When neutral aqueous hydrolysis of Al(OH)F(H<sub>2</sub>O)–OAl(OH)<sub>2</sub>(H<sub>2</sub>O) (a cluster mimicking Al<sub>2</sub>O<sub>3</sub>) at the Al–O bond (hydrolysis in pure water, 3 additional explicit water molecules) is calculated with ωB97M-V/C-PCM//B3LYP-D4 (remark: this method missed its lab check; includes the metal's uptake of water; the metal may hold too few waters; forms with a further bridge, which can be much lower, were left out), the complexation free energy at 25 °C (reactant complex minus separated reactants) is -37.4 kJ/mol and the product-complex free energy at 25 °C, referenced to the free reactants is -22.6 kJ/mol.